First-principles data

Formula  Symmetry  Case  Functional  Remark  Result
orthorhombic AgCuAl2  No. 25  -  PET-OMAD-S (machine-learned potential)  -  wavenumber of the lowest-lying optical phonon at the Brillouin zone centre (negative if imaginary) 36.84 cm⁻¹
tetragonal CsLiZnSe2  No. 119  at the lattice parameters of CsLiZnS2  r²SCAN+D3(BJ)  -  wavenumber of the lowest-lying optical phonon at the Brillouin zone centre (negative if imaginary) 84.34 cm⁻¹; average ε∞ 5.031; directionally averaged long-wavelength refractive index 2.243; optical birefringence (extraordinary minus ordinary) -0.100
orthorhombic Lu2S2BrI  No. 25  -  r²SCAN+D3(BJ)  doubtful  wavenumber of the lowest-lying optical phonon at the Brillouin zone centre (negative if imaginary) 45.84 cm⁻¹
Li2CdSiSe4  I-4  -  PET-OMat-S+D3(BJ) (machine-learned potential)  -  wavenumber of the lowest-lying optical phonon at the Brillouin zone centre (negative if imaginary) 55.55 cm⁻¹
TaTiMo2P4  Amm2  -  GGA-PBEsol  -  wavenumber of the lowest-lying optical phonon at the Brillouin zone centre (negative if imaginary) 123.8 cm⁻¹; total EPC strength λ 0.223; electron mean free path at 300 K 9.134 nm
open-framework silicon (Si24)  -  +0.8% uniaxial deformation along [010]  spline MEAM (force field)  -  wavenumber of the lowest-lying optical phonon at the Brillouin zone centre (negative if imaginary) 68.11 cm⁻¹
orthorhombic K2NaLiTeSe  No. 24  -  r²SCAN  -  wavenumber of the lowest-lying optical phonon at the Brillouin zone centre (negative if imaginary) 54.82 cm⁻¹
Hf2TaAlC4  Pmmm  -  GGA-PBEsol  -  wavenumber of the lowest-lying optical phonon at the Brillouin zone centre (negative if imaginary) 71.97 cm⁻¹; total EPC strength λ 0.288; electron mean free path at 300 K 11.90 nm
AlPS3Se  P1  -  r²SCAN  -  wavenumber of the lowest-lying optical phonon at the Brillouin zone centre (negative if imaginary) 82.82 cm⁻¹; average ε∞ 4.993; directionally averaged long-wavelength refractive index 2.235
monoclinic dicopper tin trisulfide  -  at a pressure of 3 GPa  r²SCAN  -  wavenumber of the lowest-lying optical phonon at the Brillouin zone centre (negative if imaginary) 53.82 cm⁻¹
monoclinic Hf5Al2  No. 12  at a pressure of 6 GPa  GGA-PBEsol  -  wavenumber of the lowest-lying optical phonon at the Brillouin zone centre (negative if imaginary) 90.31 cm⁻¹
monoclinic Bi2S2Te  No. 12  -  PET-OMat-S+D3(BJ) (machine-learned potential)  -  wavenumber of the lowest-lying optical phonon at the Brillouin zone centre (negative if imaginary) 45.57 cm⁻¹